Calculated properties

rev-vdW-DF2 run on CrRu2 (C2/m), +2.4% biaxial strain in the (001) plane finished: calculated band gap = 0.0 eV
DFT-PBEsol run on MnLi3Zn4 (P4/mmm) finished: volume = 14 Å³ per atom
BEEF-vdW run on VSn4S10 (P-3m1) finished: magnetic moment = 0.1 μB per atom
DFT-PBEsol run on Y2Ge2Te7 (C2/m) finished: volume = 34 Å³ per atom
DFT-r2SCAN run on FeNiCo16 (C2/m) finished: density of states within about 0.4 eV of the Fermi level = 0.782 states/eV per atom, spin polarisation near the Fermi level = -68.04 %, largest spin moment on one atom = 2.942 μB
DFT-HSE06 run on Ca2Ir3As4 (P4mm), fixed Ca2Co3As4 cell finished: density of states within about 0.2 eV of the Fermi level = 0.272 states/eV per atom
SOGGA run on In6AlAs6P (R3m) finished: calculated band gap = 0.0 eV
DFT-PBEsol run on TlRhSe2 (R-3m) (remark: doubtful) finished: lattice constant c = 20.99 Å
DFT-PBEsol run on Sn2Cd3Se2Te3 (R-3m), on the lattice of Sn2Ge3Se2Te3 finished: calculated band gap = 0.0 eV
PBE0-1/3 run on Li12As2BiP (Imm2), under uniaxial strain of -2.4% in the [010] direction finished: calculated band gap = 1.9 eV
SCAN run on ZnS (P63mc), under uniaxial strain of +2.25% in the [1-100] direction finished: calculated smallest direct gap = 2.562 eV; vs measured: unstrained ZnS (sphalerite, F-43m): band gap = 3.6 eV
PET-OMat-S (machine-learned potential) run on LiRhSe2 (P-3m1), under 4 GPa finished: volume = 17 Å³ per atom
DFT-r2SCAN run on V3Cr3Ge2 (R32) finished: density of states within about 0.2 eV of the Fermi level = 0.454 states/eV per atom
MS1 run on PbBr2 (R-3m) (remark: doubtful) finished: hole mass (harmonic mean over directions) = 1.226 m_e
HSE12 run on LaCu2Ga2 (P4/nmm) finished: density of states within about 0.2 eV of the Fermi level = 0.470 states/eV per atom
GW (G₀W₀@PBE) run on half-Heusler HfNiSn (F-43m) finished: calculated smallest direct gap = 1.884 eV